First-principles data

Task: estimate the scalar-relativistic CCSD(T) result for the boron–silicon neutral-atom pair in isolation (lowest state identified, atoms colliding head-on, vs. initial relative kinetic energy) (remark: not checked against measurements; less sure, as one determinant describes the pair poorly).
Answer: distance of closest approach at 1 eV 1.423 Å and distance of closest approach at 3 eV 1.346 Å